Simulation summary

Crystal	System	Functional	Remark	Result
amorphous SiO2 surface with an OH density of 4.1 nm⁻²	reaction O-[C5H10F3Si]* + MoCl5 → O-MoCl4* + [C5H10F3Si]Cl at a full inhibitor layer of (dimethylamino)dimethyl(3,3,3-trifluoropropyl)silane (bound by SiMe2(C2H4CF3)(NMe2) + H* → SiC5H10F3* + C2H7N; 2.1 per nm²), less one molecule per cell,, surface cell area 1.45 nm², p = 10 Pa	transition-state theory on rev-vdW-DF2//r2SCAN+rVV10	not checked against measurements; one patch of a glass that a learned potential made; the slab has a lower form; with estimated vibrations	log10 of the rate constant of the reaction from the adsorbed state in s⁻¹ (400 °C) -3.7
bare W(110) surface	reaction MoF6 → MoF5* + F* at a full inhibitor layer of (dimethylamino)trimethylsilane (bound by SiMe3(NMe2) → SiC5H14N* + ½ H2; 2.0 per nm²), 1.48 nm² supercell	r2SCAN+rVV10	not checked against measurements; the inhibitors move aside, over an unknown barrier	reaction energy (from the separated reactants to the adsorbed products) -4.64 eV
bare Ru(0001) surface	reaction Ru(tmm)(CO)3 → Ru(tmm)(CO)2* + CO* (Ru(tmm)(CO)3 = tricarbonyl(trimethylenemethane)ruthenium) at a full inhibitor layer of diethyl disulfide (bound by Et2S2 → 2 C2H5S*; 2.5 per nm²), 1.57 nm² supercell	r2SCAN+rVV10	not checked against measurements; the inhibitors move aside, over an unknown barrier	reaction energy (from the separated reactants to the adsorbed products) -1.06 eV
TiN(100) (clean surface)	reaction [C6H5N]H* + ZnEt2 → [C6H5N]ZnEt* + C2H6 (ZnEt2 = diethylzinc) at a full inhibitor layer of aniline (bound by aniline → C6H6N* + ½ H2; 4.5 per nm²), less one molecule per cell,, 1.78 nm² supercell	optB88-vdW//r2SCAN+rVV10	not checked against measurements; its electronic state is in doubt	activation barrier (from the adsorbed state) 1.79 eV; reaction energy (from the separated reactants to the adsorbed products) -1.65 eV
amorphous HfO2 with 6.7 OH per nm²	dimethylbis(methylcyclopentadienyl)hafnium adsorbed on a full inhibitor layer of acetylacetone (enol) (bound by Hacac + OH* → C5H7O2* + H2O; 3.3 per nm²), less one molecule per cell,, 1.19 nm² cell	transition-state theory on ωB97M-V//r2SCAN+rVV10	not checked against measurements; one patch of a glass that a learned potential made; with estimated vibrations	Arrhenius activation energy of molecular desorption (250 °C) 0.70 eV; log10 of the rate constant of molecular desorption in s⁻¹ (150 °C) 10.0; log10 of the rate constant of molecular desorption in s⁻¹ (250 °C) 11.6; log10 of the rate constant of molecular desorption in s⁻¹ (350 °C) 12.7
bare Cu(111) surface	reaction [C8H20NSi]* + Ru(EtCp)2 → EtCp* + [C8H20NSi]Ru(EtCp)* (Ru(EtCp)2 = bis(ethylcyclopentadienyl)ruthenium) at a full inhibitor layer of butyl(dimethylamino)dimethylsilane (bound by SiMe2(nBu)(NMe2) → SiC8H20N* + ½ H2; 1.3 per nm²), surface cell area 1.48 nm², p = 10 Pa	transition-state theory on optB88-vdW//r2SCAN+rVV10	not checked against measurements; an unconfirmed saddle; with estimated vibrations	log10 of the rate constant of the reaction from the adsorbed state in s⁻¹ (250 °C) -11.0
(2×1)-O/Mo(110) with 1/2 ML of O at 3-fold sites	reaction [C6H6N]* + MoO2Cl2 → Cl* + [C6H6N]MoO2Cl at a full inhibitor layer of aniline (bound by aniline → C6H6N* + ½ H2; 3.9 per nm²), 1.82 nm² supercell	optB88-vdW//r2SCAN+rVV10	not checked against measurements	reaction energy (from the separated reactants to the adsorbed products) -0.42 eV; reaction energy (from the separated reactants to the separated products) 0.32 eV
TiC(100) (clean surface)	reaction C4H9S* → C4H9* + S* at a full inhibitor layer of butanethiol (bound by BuSH → C4H9S* + H*; 2.5 per nm²), 1.21 nm² supercell	transition-state theory on rev-vdW-DF2//r2SCAN+rVV10	r2SCAN+rVV10 missed its lab check on layers' densities and losses; a product that is written as adsorbed lies loose; the loss may only thin the layer; the product can fall back, so it assumes a further step that takes 1 s; the products may lie far above their lowest places; with estimated vibrations	log10 of the net rate per site in s⁻¹, ignoring competing reactions (150 °C) -5.5; log10 of the net rate per site in s⁻¹, ignoring competing reactions (250 °C) -4.3; log10 of the net rate per site in s⁻¹, ignoring competing reactions (350 °C) -3.4; log10 of the net rate per site in s⁻¹, ignoring competing reactions (450 °C) -2.8